Calculated properties

polar orthorhombic (Pca21) Hf₀.₅Zr₀.₅O₂ with Fe on 18.8% of the cation sites and compensating vacancies on 4.69% of the O sites, stress-free, one quasi-random Hf13Zr13Fe6O61 cell, lowest unconstrained path found for polarization reversal in 32 formula units by HSE06 on r²SCAN+rVV10 geometries (remark: the saddle is unconfirmed) -> calculated bandgap energy (at the transition state) 3.4 eV
w-GaN:Lu with Lu at 8.33% of cation sites, (0001) film at -3% biaxial strain, one quasi-random Ga44Lu4N48 cell by r2SCAN meta-GGA (remark: the same calculation in HSE06 missed its lab check) -> calculated bandgap energy (counting any defect levels) 2.5 eV
polar orthorhombic (Pca21) HfO₂ with Ca on 3.12% of the cation sites and compensating vacancies on 1.56% of the O sites, (111) film at -1% biaxial strain, one quasi-random Hf31CaO63 cell, uniform polarization reversal with the polar and spacer layers swapping roles by HSE06 on r²SCAN+rVV10 geometries (remark: the band's highest image may be no saddle) -> calculated bandgap energy (at the transition state) 5.6 eV
m-HfO₂ (space group P21/c) with substitutional Al at 12.5% and Ti at 6.25% of cation sites plus charge-compensating vacancies at 3.12% of O sites, stress-free, one quasi-random Hf26Al4Ti2O62 cell by HSE06 hybrid DFT (remark: not checked against measurements) -> calculated bandgap energy (counting any defect levels) 4.7 eV
BaTiO₃ with the perovskite structure, (001) film at -2% biaxial strain, space group P4mm by DD-PBE0 on r²SCAN+rVV10 geometries (remark: not checked against measurements) -> calculated bandgap energy 3.4 eV
Y-doped, O-deficient tetragonal HfO₂ (P42/nmc) with Y on 6.25% of cation sites and compensating vacancies on 1.56% of O sites, clamped to the polar phase's (111) plane at 0% biaxial strain, in its own lowest orientation, one quasi-random Hf30Y2O63 cell by DFT-LDA (remark: not checked against measurements) -> calculated bandgap energy (counting any defect levels) 4.3 eV
Si-doped monoclinic HfO₂ (P21/c) with 6.25% of cation sites doped and uncompensated O vacancies on 1.56% of O sites, stress-free, one quasi-random Hf30Si2O63 cell by r²SCAN+rVV10 (remark: not checked against measurements) -> calculated bandgap energy (counting any defect levels) 3.2 eV
Ge-doped monoclinic ZrO₂ (P21/c, 12.5% of cation sites) with the dopants successively filling adjacent cation planes perpendicular to the a axis of the polar phase, stress-free, Zr28Ge4O64 cell by DFT (PBEsol) (remark: not checked against measurements) -> calculated bandgap energy (counting any defect levels) 3.0 eV
m-Hf₀.₅Zr₀.₅O₂ (space group P21/c) with substitutional Y at 6.25% and Ge at 3.12% of cation sites plus charge-compensating vacancies at 1.56% of O sites, stress-free, one quasi-random Zr15Hf14Y2GeO63 cell by HSE06 on r²SCAN+rVV10 geometries (remark: not checked against measurements) -> calculated bandgap energy (counting any defect levels) 5.3 eV
Ta-doped rutile TiO₂ (4 Ta on Ti sites and 1 Ti vacancy per 16 formula units), lowest arrangement found, stress-free, space group F222 by DD-PBE0 on r²SCAN+rVV10 geometries (remark: not checked against measurements; the rutile cell can't hold a distortion that may lower it) -> calculated bandgap energy 3.1 eV
In/Ta-codoped HfO₂ in the antipolar Pbca phase, 3.12 cation% In and 3.12 cation% Ta, stress-free, one quasi-random Hf30InTaO64 cell by HSE06 on r²SCAN+rVV10 geometries (remark: not checked against measurements) -> calculated bandgap energy (counting any defect levels) 5.4 eV
Lu-doped layered hexagonal AlN (33.3% of cation sites, layers held flat), clamped to the wurtzite phase's (0001) plane at -2% biaxial strain, one quasi-random Al32Lu16N48 cell by HSE06 on r²SCAN+rVV10 geometries (remark: this method missed its lab check) -> calculated bandgap energy (counting any defect levels) 2.9 eV
rutile TiO₂ with 1 Dy_Ti and 1 H_i per 8-f.u. cell, lowest arrangement found, stress-free, space group P1 by DD-PBE0 on r²SCAN+rVV10 geometries (remark: not checked against measurements; 4f levels left out) -> calculated bandgap energy 3.6 eV
180° polarization domain wall on the (100) plane of orthorhombic Hf₀.₅Zr₀.₅O₂ (space group No. 29, Pca2_1), with the tetragonal pattern reversed and the polar layers in register, cations ordered in planes that alternate along c, at -3% biaxial strain across the polar axis by HSE06 on r²SCAN+rVV10 geometries (remark: not checked against measurements) -> calculated bandgap energy (of a single domain, on the supercell's k-mesh) 5.6 eV, calculated bandgap energy (with the walls, on the supercell's k-mesh) 5.5 eV, ΔE_VBM relative to a single domain 0.06 eV, CBM relative to the single-domain CBM -0.07 eV
tetragonal (P42/nmc) Hf0.5Zr0.5O2 with uncompensated vacancies on 3.12% of the O sites, clamped to the polar phase's (111) plane at 0% biaxial strain, in its own lowest orientation, one quasi-random Hf16Zr16O62 cell by HSE06 on r²SCAN+rVV10 geometries (remark: not checked against measurements) -> calculated bandgap energy (counting any defect levels) 1.9 eV
t-phase ZrO₂ (space group P42/nmc) with 25 cation% Sn, stress-free, one quasi-random Zr24Sn8O64 cell by HSE06 on r²SCAN+rVV10 geometries (remark: not checked against measurements; the tetragonal cell is distorted, and is tetragonal only on average) -> calculated bandgap energy (counting any defect levels) 5.1 eV
monolayer GaSe-type AlS on a polar monolayer of α-In2Se3, 2×2 on √3×√3 cells, rotated by 30°, the polar layer strained to fit, the polar layer's dipole away from GaSe-type AlS, which lies on its sixfold side by rev-vdW-DF2 (remark: not checked against measurements) -> calculated bandgap energy 0.6 eV
polar orthorhombic (Pca21) ZrO₂ with Y on 6.25% of the cation sites and compensating vacancies on 1.56% of the O sites, (001) film at -2% biaxial strain, one quasi-random Zr30Y2O63 cell, lowest unconstrained path found for polarization reversal in 32 formula units by HSE06 on r²SCAN+rVV10 geometries -> calculated bandgap energy (at the transition state) 5.2 eV
polar o-HfO₂ co-doped on the cation sublattice with Sc (3.12%) and Nb (3.12%), stress-free, one quasi-random Hf30ScNbO64 cell, uniform polarization reversal with the polar and spacer layers swapping roles by HSE06 on r²SCAN+rVV10 geometries (remark: another path to the same state is lower) -> calculated bandgap energy (at the transition state) 5.2 eV
wurtzite Al₀.₆₇Sc₀.₃₃N:Hf with 18.8% cation-site substitution and 6.25% of cation sites vacant for charge compensation, stress-free, one quasi-random Al20Sc16Hf9N48 cell by HSE06 hybrid DFT (remark: this method missed its lab check) -> calculated bandgap energy (counting any defect levels) 2.8 eV
polar orthorhombic (Pca21) Hf0.5Zr0.5O2 with Sc on 6.25% of the cation sites and compensating vacancies on 1.56% of the O sites, clamped to the polar phase's (111) plane at -1% biaxial strain, in its own lowest orientation, one quasi-random Hf15Zr15Sc2O63 cell by DFT-LDA (remark: not checked against measurements) -> calculated bandgap energy (counting any defect levels) 3.4 eV
layered hexagonal GaN (layers constrained to be planar) with 41.7% of the cations replaced by Sc atoms that fill adjacent basal planes one after another, stress-free, Ga28Sc20N48 cell by HSE06 on r²SCAN+rVV10 geometries (remark: this method missed its lab check) -> calculated bandgap energy (counting any defect levels) 3.0 eV
Fe-doped, O-deficient tetragonal Hf₀.₅Zr₀.₅O₂ (P42/nmc) with Fe on 12.5% of cation sites and compensating vacancies on 3.12% of O sites, stress-free, one quasi-random Hf14Zr14Fe4O62 cell by HSE06 on r²SCAN+rVV10 geometries (remark: not checked against measurements; the tetragonal cell is distorted, and is tetragonal only on average) -> calculated bandgap energy (counting any defect levels) 3.6 eV
wurtzite Al0.75Sc0.25N with O on 6.25% of the anion sites and compensating vacancies on 2.08% of the cation sites, (0001) film at +1% biaxial strain, one quasi-random Al35Sc12N45O3 cell by r²SCAN+rVV10 (remark: the same calculation in HSE06 missed its lab check) -> calculated bandgap energy (counting any defect levels) 3.7 eV
Sr₄Hf₃O₁₀ in P2₁/c by DFT (PBEsol) (remark: this method missed its lab check; the Ruddlesden-Popper cell can't hold tilts that may lower it) -> calculated bandgap energy 4.2 eV
Mg-doped layered hexagonal ZnO (25% of cation sites, layers held flat), stress-free, one quasi-random Zn36Mg12O48 cell by HSE06 on r²SCAN+rVV10 geometries (remark: this method missed its lab check) -> calculated bandgap energy (counting any defect levels) 3.0 eV
polar Pca2₁ phase of Hf₀.₅Zr₀.₅O₂ with 6.25 cat.% Ta and N on 3.12% of anion sites, stress-free, one quasi-random Hf15Zr15Ta2O62N2 cell, uniform polarization reversal through the tetragonal structure by HSE06 on r²SCAN+rVV10 geometries -> calculated bandgap energy (at the transition state) 5.2 eV
RP-structured Sr₄Ti₃O₁₀, (001) film clamped to the lattice of SrVO3, space group Cmce by DFT-LDA (remark: not checked against measurements) -> calculated bandgap energy 2.1 eV
Al-doped tetragonal ZrO₂ (P42/nmc, 12.5% cation substitution, 3.12% of O sites vacant for charge compensation) with dopants sequentially filling adjacent cation planes perpendicular to the b axis of the polar phase, stress-free, Zr28Al4O62 cell by r2SCAN meta-GGA (remark: not checked against measurements) -> calculated bandgap energy (counting any defect levels) 4.4 eV
wz-AlN:Ca,Si with 25% Ca and 25% Si as percentages of all cation sites, stress-free, one quasi-random Al24Ca12Si12N48 cell, lowest unconstrained path found for polarization reversal in 48 formula units by HSE06 on r²SCAN+rVV10 geometries -> calculated bandgap energy (at the transition state) 3.5 eV
polar orthorhombic (Pca21) ZrO2 with Sc on 6.25% of the cation sites, compensating vacancies on 1.56% of the O sites and uncompensated vacancies on 1.56% of the O sites, stress-free, one quasi-random Zr30Sc2O62 cell by r2SCAN meta-GGA (remark: not checked against measurements) -> calculated bandgap energy (counting any defect levels) 1.6 eV
polar orthorhombic (Pca21) ZrO2, clamped to the polar phase's (001) plane at 0% biaxial strain, in its own lowest orientation by DFT (PBEsol) (remark: not checked against measurements) -> calculated bandgap energy 3.9 eV